Compound, Symmetry, Theory, Result
Au2InAl, P21/m, DFT (r2SCAN), mean Bader charge (Au) -1.30 e; mean Bader charge (In) 0.74 e; mean Bader charge (Al) 1.86 e
ZrPd4In3, "P4/mmm, #123", DFT (r2SCAN), formation energy -0.6 eV/atom
Sr4ZnGa, "P4/mmm, #123", r2SCAN+rVV10, "electrons per atom (filled shells, Zn 3d) 10; band centre from the Fermi level (filled shells, Zn 3d) -7.10 eV; electrons per atom (filled shells, Ga 4s) 1.7; band centre from the Fermi level (filled shells, Ga 4s) -5.69 eV; electrons per atom (filled shells, Ga 4p) 3.0; band centre from the Fermi level (filled shells, Ga 4p) -1.09 eV"
Cu2AuAsSe4, "I-42m, #121", DFT (r2SCAN), nearest neighbours (Cu–Se) 2.39 Å; nearest neighbours (As–Se) 2.44 Å; nearest neighbours (Au–Se) 2.59 Å
TlIrCl6, "R-3m, #166", r2SCAN shifted to the HSE06 gap with spin–orbit coupling, refractive index at 589 nm (across c) 1.93; refractive index at 589 nm (along c) 1.94
VAu8, "I4/mmm, #139", DFT (r2SCAN), resistivity times mean free path along worst axis 20.2 ×10⁻¹⁶ Ω m²
Ba2MnAlTe5, "Cmc21, #36", r2SCAN+rVV10, net magnetic moment 0.4 μB/atom
RbK2OI, "P4/mmm, #123", r2SCAN+rVV10, electron mass (in the ab plane) 0.39 m_e; electron mass (along c) 0.31 m_e